{"formula": "GaN", "case": "substitutional rhenium impurity at the gallium site, total spin moment of 1 μB in the +1 charge state and 0 μB in the 0 charge state", "xc": "DFT (r2SCAN)", "remark": "one charge would lose its carrier to a band; such energies were too low in their lab check", "vertical optical ionization energy, electron to the conduction band, initial charge state 0 [eV]": 0.44, "vertical transition energy for radiative hole capture, initial charge state 0 [eV]": 1.92}
{"formula": "rutile TiO2 with 2 Al for Ti and 1 O vacancy in 8 formula units", "case": "lowest arrangement found, (100) film at 0% biaxial strain, space group Cm, the ideal rutile cell's axes, single domain at 0 K and fixed strain", "xc": "r2SCAN+rVV10 with PBEsol's Born charges and ε∞", "remark": "this method missed its lab check; undoped rutile TiO2 comes out much too soft", "smallest principal value of the zero-frequency dielectric tensor": 28.0, "second-largest principal static dielectric constant": 30.2, "largest principal static dielectric constant": 67.7}
{"formula": "reduced-density amorphous InGaZnO4 (ρ = 5.24 g cm⁻³)", "case": "In atom (with a share of the trapped electrons; neighbours O at 2.09, 2.19, 2.21 and 2.57 Å; nearest metal In at 2.74 Å; 1.56 Å from the defect) at an O vacancy holding one H (charge -1; as H on metal; the missing O was bonded to 2 In and 1 Ga; nearest metals In at 1.6 Å, In at 2.0 Å, In at 2.9 Å, In at 3.5 Å and Ga at 3.5 Å)", "xc": "DFT (r2SCAN)", "remark": "such values missed their lab check, which had only other elements; a learned potential made the glass; metals trap two of the electrons, and in HSE06 such forms are almost never as stable as charge +1", "¹¹⁵In NMR quadrupolar coupling parameter C_Q [MHz]": -348, "EFG tensor asymmetry": 0.09}
{"formula": "gas-phase dissociative ionization e⁻ + TaCl5(SMe2) → TaCl5 + Me2S⁺ + 2 e⁻", "xc": "PBE0-D3(BJ)//ωB97X-D3(BJ)", "remark": "not checked against measurements", "Eth (thermochemical, 0 K) [eV]": 9.42}
{"formula": "interstitial N atom beneath the C54-TiSi2(111) surface with Si termination", "case": "axes a < b < c, the most weakly bound atom of an adsorbed layer of 4.4 N atoms/nm² (3 per cell), with the others left on the surface, most stable site 2.15 to 4.3 Å deep", "xc": "BEEF-vdW on rescaled rev-vdW-DF2 geometries", "remark": "the same calculation in rev-vdW-DF2 missed its lab check on pure metals; the clean surface is partly reconstructed", "energy with respect to surface-adsorbed N [eV]": 1.94}
{"formula": "CH3CH(CH3)NCCH2 adsorbed on the Ni/Si-terminated NiSi(111) surface", "xc": "r2SCAN+rVV10//rev-vdW-DF2", "remark": "the same calculation in rev-vdW-DF2 missed its lab check on binding energies", "G_ads (harmonic), 10 Pa, 200 °C [eV]": -1.45, "G_ads (harmonic), 10 Pa, 300 °C [eV]": -1.14, "G_ads (harmonic), 10 Pa, 400 °C [eV]": -0.83}
{"formula": "decomposition of adsorbed Ti(CH3CH(CH2)CH3)F3 into adsorbed TiF3 and adsorbed CH3CH(CH2)CH3 on the Al-terminated (110) surface of Al3Ti", "xc": "harmonic transition-state theory on rev-vdW-DF2", "remark": "this method missed its lab check on barriers; the saddle has no imaginary mode on a rigid slab; the program warned about an electronic state", "base-10 logarithm of the forward reaction rate constant in s⁻¹ at 200 °C": 4.0, "base-10 logarithm of the forward reaction rate constant in s⁻¹ at 300 °C": 5.6, "base-10 logarithm of the forward reaction rate constant in s⁻¹ at 400 °C": 6.8, "log₁₀(k_−1/s⁻¹), reverse step, per site with θ = 1 for each reacting adsorbate, T = 300 °C": 9.8}
{"formula": "gaseous Ge(OH)3", "case": "name: trihydroxogermanium", "xc": "binary-encounter-Bethe (BEB) theory on Hartree-Fock orbitals with an ωB97M-V threshold", "remark": "not checked against measurements", "electron-impact TICS at 70 eV [Å²]": 7.78, "electron-impact TICS at 100 eV [Å²]": 7.92, "electron-impact TICS at 200 eV [Å²]": 6.70, "electron-impact TICS at 500 eV [Å²]": 4.14, "electron-impact TICS at 1000 eV [Å²]": 2.56}
{"formula": "reaction H2* + Cl* → HCl* + H* on Al/Ni-terminated NiAl(110) precovered with 8.5 Cl per nm²", "case": "slab cell with a surface area of 0.94 nm²", "xc": "RPBE//rev-vdW-DF2", "remark": "the barrier may be too high, as the path starts above the reactants' lowest state; the layer rearranges into a higher form than its reference, and a lower one may exist", "activation barrier from reactants adsorbed at infinite separation [eV]": 1.39, "reverse activation barrier from the separately adsorbed products [eV]": 1.48, "transition-state destabilisation relative to the clean surface, both energies referenced to the gas (positive = less stable) [eV]": 1.67}
{"formula": "a-In–Ga–Zn–O with cation ratio In:Ga:Zn = 4:1:1", "case": "O atom (bonded to 3 In and 1 Ga; 3.23 Å from the defect) at an O vacancy (charge 0; the missing O was bonded to 3 In and 1 Zn; nearest metals In at 1.9 Å, In at 2.0 Å, In at 2.4 Å, Zn at 2.7 Å and Ga at 3.6 Å)", "xc": "HSE06 on r2SCAN geometries", "remark": "such values missed their lab check; a learned potential made the glass; it may ionize in a larger cell", "¹⁷O quadrupolar coupling constant C_Q [MHz]": -2.13}
{"formula": "polar orthorhombic (Pca21) ZrO2 with Si on 6.25% of the cation sites", "case": "epitaxially strained to the (001) plane of the polar phase at -3% biaxial strain, in its own lowest-energy orientation, single Zr30Si2O64 SQS", "xc": "HSE06 on r2SCAN+rVV10 geometries", "remark": "not checked against measurements", "total energy difference with respect to the Pca2_1 ferroelectric film [meV per formula unit]": -37.5}
{"formula": "reaction CCCC* → 2 C2* on Al-terminated γ-TiAl(110)", "xc": "harmonic transition-state theory on RPBE//rev-vdW-DF2", "base-10 logarithm of the forward reaction rate constant in s⁻¹ at 200 °C": 4.3, "base-10 logarithm of the forward reaction rate constant in s⁻¹ at 300 °C": 5.9, "base-10 logarithm of the forward reaction rate constant in s⁻¹ at 400 °C": 7.1, "log₁₀(k_−1/s⁻¹), reverse step, per site with θ = 1 for each reacting adsorbate, T = 300 °C": 6.9}